Computed values

Crystal	Case	Functional	Remark	Result
the gas-phase ligand exchange SiH2Cl2 + Al(CH3)3 → SiH2ClCH3 + Al(CH3)2Cl	-	transition-state theory with Eckart tunneling on PW6B95-D3(BJ)//ωB97X-D3(BJ)	not checked against measurements	log₁₀ of the second-order rate constant (cm³ molecule⁻¹ s⁻¹) in the infinite-pressure limit at 100 °C -22.9; log₁₀ of the second-order rate constant (cm³ molecule⁻¹ s⁻¹) in the infinite-pressure limit at 200 °C -21.2; log₁₀ of the second-order rate constant (cm³ molecule⁻¹ s⁻¹) in the infinite-pressure limit at 300 °C -20.1; log₁₀ of the second-order rate constant (cm³ molecule⁻¹ s⁻¹) in the infinite-pressure limit at 400 °C -19.2
the gas-phase reaction HfCp2Cl2 + C6H5OH → Hf(OC6H5)Cp2Cl + HCl	second reactant: a molecular model of a phenolic hydroxyl; surface modeled: an oxidised carbon mask, or a resist	transition-state theory with Eckart tunneling on ωB97M-V//ωB97X-D3(BJ)	not checked against measurements	log₁₀ of the second-order rate constant (cm³ molecule⁻¹ s⁻¹) in the infinite-pressure limit at 100 °C -19.2; log₁₀ of the second-order rate constant (cm³ molecule⁻¹ s⁻¹) in the infinite-pressure limit at 200 °C -18.7; log₁₀ of the second-order rate constant (cm³ molecule⁻¹ s⁻¹) in the infinite-pressure limit at 300 °C -18.4; log₁₀ of the second-order rate constant (cm³ molecule⁻¹ s⁻¹) in the infinite-pressure limit at 400 °C -18.1
gas-phase insertion reaction of GeH2 with SiH4 giving GeH3SiH3	-	transition-state theory with Eckart tunneling on CCSD(T)//ωB97X-D3(BJ)	the same calculation in ωB97M-V missed its lab check on rates; overstated, as the saddle lies below the reactants; may be far slower at low pressure; its basis overbinds saddles with such heavy atoms, so the barrier is probably too low	log₁₀ of the second-order rate constant (cm³ molecule⁻¹ s⁻¹) in the infinite-pressure limit at 100 °C -10.4; log₁₀ of the second-order rate constant (cm³ molecule⁻¹ s⁻¹) in the infinite-pressure limit at 200 °C -10.7; log₁₀ of the second-order rate constant (cm³ molecule⁻¹ s⁻¹) in the infinite-pressure limit at 300 °C -10.9; log₁₀ of the second-order rate constant (cm³ molecule⁻¹ s⁻¹) in the infinite-pressure limit at 400 °C -11.0
gas-phase reaction MoO2Br2 + Si(OSiH3)3 → MoO2Br + SiBr(OSiH3)3	second reactant: a molecular model of an E′ centre, which is a threefold Si with an unpaired electron; surface modeled: silica	transition-state theory with Eckart tunneling on ωB97M-V//ωB97X-D3(BJ)	not checked against measurements; the pair has a much lower bound form, so the molecule may stay on the site instead; part of the path wasn't followed, so the barrier may be higher; overstated, as the saddle lies below the reactants; another path may be far faster	log₁₀ of the second-order rate constant (cm³ molecule⁻¹ s⁻¹) in the infinite-pressure limit at 100 °C -15.7; log₁₀ of the second-order rate constant (cm³ molecule⁻¹ s⁻¹) in the infinite-pressure limit at 200 °C -15.9; log₁₀ of the second-order rate constant (cm³ molecule⁻¹ s⁻¹) in the infinite-pressure limit at 300 °C -16.0; log₁₀ of the second-order rate constant (cm³ molecule⁻¹ s⁻¹) in the infinite-pressure limit at 400 °C -16.0
the gas-phase reaction WF6 + Si(OCH3)(OSiH3)3 → W(OSi(OSiH3)3)F5 + CH3F	second reactant: a molecular model of a methoxy group; surface modeled: silica	transition-state theory with Eckart tunneling on PBE0-D3(BJ)//ωB97X-D3(BJ)	not checked against measurements	log₁₀ of the second-order rate constant (cm³ molecule⁻¹ s⁻¹) in the infinite-pressure limit at 100 °C -48.7; log₁₀ of the second-order rate constant (cm³ molecule⁻¹ s⁻¹) in the infinite-pressure limit at 200 °C -41.7; log₁₀ of the second-order rate constant (cm³ molecule⁻¹ s⁻¹) in the infinite-pressure limit at 300 °C -37.2; log₁₀ of the second-order rate constant (cm³ molecule⁻¹ s⁻¹) in the infinite-pressure limit at 400 °C -33.9
exchange reaction MoOF4(g) + SiH2Cl2(g) → MoH(O)F3(g) + SiHCl2F(g)	-	transition-state theory with Eckart tunneling on r²SCAN-D4//ωB97X-D3(BJ)	not checked against measurements	log₁₀ of the second-order rate constant (cm³ molecule⁻¹ s⁻¹) in the infinite-pressure limit at 100 °C -25.0; log₁₀ of the second-order rate constant (cm³ molecule⁻¹ s⁻¹) in the infinite-pressure limit at 200 °C -22.9; log₁₀ of the second-order rate constant (cm³ molecule⁻¹ s⁻¹) in the infinite-pressure limit at 300 °C -21.4; log₁₀ of the second-order rate constant (cm³ molecule⁻¹ s⁻¹) in the infinite-pressure limit at 400 °C -20.4
gas-phase reaction Hf(CH3O)(MeCp)2(CH3) + cyclo[OSiH2OSiH2] → Hf(OSiH2OSiH2CH3)(CH3O)(MeCp)2	second reactant: a molecular model of a siloxane ring of two Si; surface modeled: silica	transition-state theory with Eckart tunneling on PW6B95-D3(BJ)//ωB97X-D3(BJ)	not checked against measurements	log₁₀ of the second-order rate constant (cm³ molecule⁻¹ s⁻¹) in the infinite-pressure limit at 100 °C -18.6; log₁₀ of the second-order rate constant (cm³ molecule⁻¹ s⁻¹) in the infinite-pressure limit at 200 °C -18.0; log₁₀ of the second-order rate constant (cm³ molecule⁻¹ s⁻¹) in the infinite-pressure limit at 300 °C -17.6; log₁₀ of the second-order rate constant (cm³ molecule⁻¹ s⁻¹) in the infinite-pressure limit at 400 °C -17.3
addition reaction WO2Cl2 + SiH4 → W(SiH3O)(OH)Cl2 in the gas phase	-	transition-state theory with Eckart tunneling on CCSD(T)//ωB97X-D3(BJ)	not checked against measurements; needs a change of spin, so may be far slower; may be far slower at low pressure; a path in another spin may be far faster; strong spin-orbit coupling is left out; its basis overbinds saddles with such heavy atoms, so the barrier is probably too low	base-10 logarithm of the bimolecular rate constant in cm³ molecule⁻¹ s⁻¹ for the singlet path at 100 °C in the high-pressure limit -42.6; base-10 logarithm of the bimolecular rate constant in cm³ molecule⁻¹ s⁻¹ for the singlet path at 200 °C in the high-pressure limit -36.6; base-10 logarithm of the bimolecular rate constant in cm³ molecule⁻¹ s⁻¹ for the singlet path at 300 °C in the high-pressure limit -32.6; base-10 logarithm of the bimolecular rate constant in cm³ molecule⁻¹ s⁻¹ for the singlet path at 400 °C in the high-pressure limit -29.7